Simulation summary

| Compound | Space group | Case | Functional | Remark | Result |
|---|---|---|---|---|---|
| [Au(C2O4)(OH)(H2O)](aq) | - | square planar, singlet, ligand bound by 2 carboxyl O; ligand, in any protonation state: oxalate | ωB97M-V/SMD//B3LYP-D4 with no outer waters | - | Au IAO atomic charge 1.51 e; intrinsic atomic orbital charge on the oxalate ligand -1.25 e; net charge of the coordinated OH group in the intrinsic atomic orbital basis -0.50 e; q_IAO(H2O ligand) 0.25 e; IAO charge on the most positive H 0.467 e |
| ScAgGe | P-62m | r2SCAN-relaxed structure | r²SCAN | - | a-axis ρ₀λ figure of merit in the constant-mean-free-path approximation 161 ×10⁻¹⁶ Ω m²; product of bulk resistivity and electron mean free path for current along c, with constant mean free path 48.2 ×10⁻¹⁶ Ω m²; ρ×λ figure of merit (constant mean free path, from the isotropic average of the conductivity tensor) 90.5 ×10⁻¹⁶ Ω m² |
| the reaction SiF3N(CH3)2* → SiF2N(CH3)2* + F* on Si-terminated MnP-type RhSi(011) (axes b < a < c) | - | - | harmonic transition-state theory on optB88-vdW//rev-vdW-DF2 | the same calculation in rev-vdW-DF2 missed its lab check on barriers; the saddle is mainly another motion than the bond's breaking | log10 of the forward rate constant in s⁻¹ at 200 °C 9.3; log10 of the forward rate constant in s⁻¹ at 300 °C 9.8; log10 of the forward rate constant in s⁻¹ at 400 °C 10.2; log10(k_rev/s⁻¹) at 300 °C, per site at unit coverages -1.4; log10 of the fraction of gas-phase collisions with the surface that lead to reaction at 300 °C -0.6 |
| free-standing (011) slab of polar orthorhombic (Pca21) Hf0.5Zr0.5O2 with 8 cation layers | - | polar axis c, Hf and Zr in alternate planes, with 1 × (O replaced by NH) on each face per 37 Å² cell, faces named by its polarization as cut | r²SCAN+rVV10 | not checked against measurements; the film left that phase as it relaxed, and what it became depends on the search | average bond length in cation layer 7 from the positive polar surface 2.144 Å; average bond length in cation layer 8 from the positive polar surface 2.120 Å |
| monoclinic HfO2 | - | v_O-Sn_Hf, defect charge +2, O site with CN = 3, host d(O–Hf) = 2.04–2.14 Å | r²SCAN | - | QTAIM charge of a single O atom 3.1 Å away from the defect centre -1.30 e; QTAIM charge of a single O atom 3.2 Å away from the defect centre -1.34 e; Bader charge of one Hf atom 3.3 Å from the defect center (lower value of the 2 types at that distance) 2.59 e; Bader charge of one Hf atom 3.3 Å from the defect center (higher value of the 2 types at that distance) 2.66 e; QTAIM charge of a single O atom 3.3 Å away from the defect centre -1.35 e; QTAIM charge of a single O atom 3.4 Å away from the defect centre -1.35 e |
| NiAl | Pm-3m | [1-10] step on the (110) surface, 1 ML step without reconstruction, from vicinal (5 5 -1) (w_terrace = 14.3 Å), 2nd most stable step-edge termination at mid-range μ in PBEsol, CN_min = 7 (Ni), ΔN_Al = −0.5 per period referenced to bulk and terraces | RPBE on rescaled PBEsol geometries | such dipoles came out smaller than the few measured ones | step dipole per period along the edge (positive values lower the work function) 0.132 D |
| low-density amorphous structure of InGaZnO4 at 5.24 grams per cubic centimetre | - | Ga atom (bonded to 4 O at 1.82 to 1.89 Å), defect-free, melt-quenched sample 8 | r²SCAN with semicore states | such values missed their lab check; a learned potential made the glass | gallium-71 quadrupolar coupling C_Q 12.3 MHz |
| hydroxylated m-ZrO2(-111) surface (4.5 bridging OH/nm²) | - | reaction HfCp2Cl2 → Hf(C5H5)2Cl* + Cl* (HfCp2Cl2 = dichlorobis(cyclopentadienyl)hafnium), 1.33 nm² slab cell, gas phase at 10 Pa | transition-state theory on ωB97M-V//r²SCAN+rVV10 | r2SCAN+rVV10 missed its lab check on sticking probabilities; includes a rearrangement of the surface; the product can fall back, so it assumes a further step that takes 1 s | log10(net TOF / s⁻¹) at 150 °C, without competing reactions 3.5; log10(net TOF / s⁻¹) at 250 °C, without competing reactions 2.8; log10(net TOF / s⁻¹) at 350 °C, without competing reactions 1.5; log10(net TOF / s⁻¹) at 450 °C, without competing reactions -0.7 |